Simulation summary

InGaZnO<sub>4</sub> in No. 10, Cr<sub>Ga</sub> center, Ga and Zn ordered in rows, charge 0, spin 3/2, about Cs symmetry, nucleus: In with 6 O at 2.15 to 2.21 Å, 3.63 Å from the atom with the most spin, mean of 2 alike
functional: r2SCAN on HSE06 geometries
remark: the sign means little, as η is near 1
¹¹⁵In nuclear quadrupole coupling constant: 144 MHz

amorphous SiO<sub>2</sub> with 4.1 OH groups/nm², C atom (in C8H11O2Si; bonded to H and 2 C; one of 5 alike) of the adsorbed product of the step O-H* + SiPh(OMe)3 → O-SiPh(OMe)2* + MeOH, coverage 0.69 per nm²
functional: HSE06 ΔSCF on r2SCAN+rVV10 geometries
remark: not checked against measurements; one small patch, and a learned potential made the glass; the surface is metastable, as it has a lower form; the product may have lower forms
core-level C 1s binding-energy shift (relative to C bonded to H and 2 C in gaseous SiPh(OMe)3, 1.39 and 1.40 Å from its heavy neighbours): -0.28 eV

S in place of one Ru atom in the top plane of the Ru(0001) surface
functional: rev-vdW-DF2
z(S) − z(top atoms of clean surface): 0.24 Å
off-site relaxation distance of sulfur: 0.60 Å
closest sulfur–ruthenium contact distance: 2.39 Å
Bader charge on S: -0.54 e
largest atomic displacement in the host lattice: 0.15 Å

C11b MoSi<sub>2</sub>, vanadium substitutional on Mo
functional: DFT (r2SCAN)
remark: not checked against measurements
lowest principal value of the force dipole tensor (positive when it dilates the crystal): -4.8 eV
intermediate eigenvalue of the elastic dipole tensor (positive for lattice expansion): -4.8 eV
highest principal component of the elastic dipole tensor, P<sub>max</sub> (positive for expansion of the host): -0.8 eV

chlorine-terminated Si(001)-2×1 surface, in-plane strain +1.5% (positive = tensile), reaction C (second layer) + Si (top layer) → C (top layer) + Si (second layer) (direct exchange between the top two layers; the two bonded atoms swap places directly, with no adatom or vacancy to help), 2.44 nm² cell
functional: HSE06-D3(BJ)//r2SCAN+rVV10
remark: not checked against measurements
activation energy E<sub>a</sub>: 2.84 eV
reverse barrier height with respect to an intermediate: 1.60 eV

bare Mo(110), C atom (bonded to 2 H, C and S) of intact adsorbed EtSH, coverage 0.89 per nm²
functional: r2SCAN ΔSCF on r2SCAN+rVV10 geometries
remark: its lab check passed, but had no case like this; at best metastable, as a reacted form is lower
C 1s core-electron binding energy (CEBE) from E<sub>F</sub> on a scale anchored to one measured line: 285.17 eV

theta-Al<sub>2</sub>O<sub>3</sub>, diffusion of Al-site Mg via Al vacancies, path: the lowest for long-range travel along one line, charge -4
functional: DFT (r2SCAN)
remark: a rival form or path lies close; the pair may not be bound; not checked against measurements
lowest principal component of the activation elastic dipole tensor, transition state minus the orientation average of the ground state (positive if the crystal expands): 1.4 eV
intermediate principal value of the saddle-point elastic dipole tensor relative to the orientation-averaged ground state (positive = expansive): 7.7 eV
max. principal value of the migration dipole tensor, transition state minus orientational average of the ground state (> 0 for expansion): 25.2 eV

[GaF<sub>2</sub>(H<sub>2</sub>O)<sub>4</sub>]⁺ cation in water, octahedral, singlet
functional: ωB97M-V/SMD//B3LYP-D4 with no outer waters
HOMO energy: -12.567 eV
lowest unoccupied molecular orbital (LUMO) energy (state may be diffuse): 0.301 eV
implicit-solvent free energy of solvation: -352.0 kJ mol⁻¹
dipole moment in the center-of-mass frame: 5.00 D

SiMe3(NMe2) adsorbed on Si(111), with one Cl on each top Si atom, coverage 0.87 per nm², intact
functional: rev-vdW-DF2//r2SCAN+rVV10
remark: not checked against measurements
energy of adsorption, negative when adsorption is favorable: -0.44 eV

antiparallel bilayer of H-MoTe2 in AbA CbC stacking, sites lettered from the bottom, anions in capitals
functional: rev-vdW-DF2
remark: not checked against measurements
computed band gap: 1.07 eV

monoclinic HfO2 in P21/c, interstitial Ir, in its lowest form at each charge
functional: hybrid DFT (HSE06)
remark: the supercell may bias an open shell's anisotropy; not checked against measurements
thermodynamic transition level ε(+2/+1) relative to the valence band maximum at a hydrostatic volumetric strain of -1.5%: 2.334 eV
thermodynamic transition level ε(+2/+1) relative to the valence band maximum at a hydrostatic volumetric strain of +1.5%: 2.292 eV
(+2/+1) charge transition level above the VBM at -2% biaxial strain in the (001) plane: 2.530 eV
(+2/+1) charge transition level above the VBM at +2% biaxial strain in the (001) plane: 2.166 eV
Fermi level above E<sub>V</sub> at which the stable charge state changes between +2 and +1, at -1% strain under uniaxial stress along [100]: 2.418 eV
Fermi level above E<sub>V</sub> at which the stable charge state changes between +2 and +1, at +1% strain under uniaxial stress along [100]: 2.190 eV

alpha-SnO in P4/nmm, Er on Sn's site, in the growth that favours it most, with chemical potentials relative to the elements of -5.68 eV for Er and 0 eV for Sn
functional: r2SCAN+rVV10 with HSE06 band edges
remark: an unsure finite-size correction; the guest's 4f shell is frozen; not checked against measurements
defect formation energy at the valence band maximum (q = +1): 1.78 eV
E<sub>form</sub> (E<sub>F</sub> at midgap): 1.91 eV

amorphous oxide of Ga and Zn in the atomic ratio 2:1, Ga atom (neighbours O at 1.84, 1.85 and 1.90 Å; H at 1.63 Å; nearest metal Ga at 3.12 Å; 1.63 Å from the defect) at an O vacancy holding one H (charge 0; as H on metal; the missing O was bonded to 3 Ga; nearest metals Ga at 1.6 Å, Ga at 1.9 Å, Ga at 2.1 Å, Ga at 3.6 Å and Ga at 3.6 Å)
functional: DFT (r2SCAN)
remark: a learned potential made the glass; this form is never the stable one in HSE06
atomic s spin population ρ<sub>s</sub> in the PAW sphere: 0.031 electrons
p-projected spin density integrated over the atomic PAW sphere: 0.038 electrons
d component of the site-projected spin magnetisation (PAW sphere): 0.007 electrons

gaseous Ru(allyl)2(CO), name: bis(allyl)(carbonyl)ruthenium
functional: binary-encounter-Bethe (BEB) theory on Hartree-Fock orbitals with an ωB97M-V threshold
remark: not checked against measurements; Hartree-Fock's electronic state may differ from DFT's
total EI cross section (8 eV): 0.0432 Å²
total EI cross section (10 eV): 0.539 Å²
total EI cross section (12 eV): 1.46 Å²
total EI cross section (15 eV): 3.46 Å²
total EI cross section (20 eV): 7.78 Å²
total EI cross section (30 eV): 14.6 Å²